* K2BrCl [No. 187]: r2SCAN+D4 highest zone-center phonon frequency of the computed cell 156.4 cm⁻¹
* BaCaZn2Ag2 [P-3m1]: GGA-PBEsol Poisson's ratio (Voigt–Reuss–Hill average) 0.352, isotropic aggregate V_P 3.201 km/s, isotropic aggregate V_S 1.531 km/s, elastic-constant Debye temperature T_D 176.9 K
* AlMn4C [No. 97]: HSE lowest optical phonon frequency at Γ (imaginary shown as negative) 94.08 cm⁻¹
* In2O3 [No. 51]: HSE calculated energy gap 1.64 eV [expt.: In2O3 (Ia-3): optical gap = 3.75 eV (direct, undoped)]
* HfMo2Si2C5 [P3m1]: MACE-MPA-0 (machine-learned potential) lowest optical phonon frequency at Γ (imaginary shown as negative) -51.60 cm⁻¹
* GaInMg4As2N8 [No. 6]: r²SCAN (remark: doubtful) directionally averaged hole effective mass (harmonic mean) 1.515 m₀
* CuAlS2 [P-4m2], at 9 GPa: sX-LDA calculated lowest direct bandgap 3.008 eV [expt.: CuAlS2 (I-42d) at ambient pressure: band gap = 3.4 eV]
* In2Ag2Sb [No. 164]: GGA-PBEsol volume 23.5 A^3/atom